Simulation summary

## doped GeSi layer (d = 1.05 µm, N = 1·10¹⁵ cm⁻³)
PBEsol results
energy above the parent binary compounds: 14.4 meV per atom

## NaMgScBr6 (space group Fdd2)
r2SCAN+rVV10 results
volumetric mass density: 3.70 g/cc
formation energy ΔE_cp relative to the most competing phases: 19 meV per atom
atomization energy per atom: 3.60 eV per atom

## GaSe:P ([P] = 10^17.55 cm⁻³, growth temperature 800 °C, anion share 1)
VASP (PBEsol) results
log10 of the hole concentration in cm⁻³: 17.24
decimal logarithm of the compensation charge density in cm⁻³: 16.34
solute supersaturation Δμ: -0.138 eV

## aluminum-doped 4H-SiC with a doping concentration of 10^16.2 cm⁻³, annealed at 1250 °C after growth at 1400 °C, an anion share of 0.9 and a hydrogen pressure of 10^−4 bar
VASP (PBEsol) results
remark: hydrogen from H2 or its compound with the anion, whichever gives it the lower chemical potential; an upper limit
decimal logarithm of the compensation charge density in cm⁻³: 12